First-principles data

ZrCa2O4(010) surface (#55), slab thickness = 19.6 Å | LDA | IP: 5.19 eV
V2Ga2O7(010) surface (#12), slab thickness = 4.3 Å | HISS (remark: doubtful) | IP: 6.95 eV
ThFr2I6(10-10) surface (#164), slab thickness = 7.3 Å | r2SCAN | IP: 5.80 eV
silicon ditelluride, two-dimensional structure | mBEEF | IP: 5.68 eV
PtSnS3Se (#8), two-dimensional structure, 1L | HISS+SOC (remark: doubtful) | IP: 7.10 eV
BiCuSF2(100) surface (#63), slab thickness = 3.8 Å | HSEsol | IP: 6.65 eV
c-silicon(311) surface, hydrogen-terminated film, 13.1 Å thick | PBEsol | IP: 4.82 eV
RhKSe2(10-10) surface (#164), slab thickness = 16.5 Å | PBEsol | IP: 3.59 eV
CdK2SiTe4, slab cut parallel to the (100) plane, thickness: approx. 13 Å, indexing: ordered cell, substitution: Se for outermost Te | HSE12s | IP: 5.79 eV
AlGaSeS (#164), two-dimensional structure, 2 ML | HISS | IP: 7.09 eV
GeSSe (Pmm2), sheet, 1 layer | MS1 (remark: doubtful) | IP: 4.74 eV
Ag2LaLiP2(10-10) surface (#164), slab thickness = 3.7 Å | HSE06 | IP: 3.75 eV
silver gallium oxide(100) surface (#33), slab thickness = 13.6 Å | r2SCAN+rVV10 | IP: 5.69 eV
Bi2S2Se, neutral Bi-on-S antisite (Bi_{S}) in a sheet, 35 atoms/cell | HISS (remark: doubtful) | IP: 6.66 eV
In3Al2PSb4 (Cm), (010) surface, 4.4 Å film | HSE06 | IP: 5.42 eV
LiCsTeCl6(11-20) surface (#149), slab thickness = 6.6 Å | WC | IP: 6.41 eV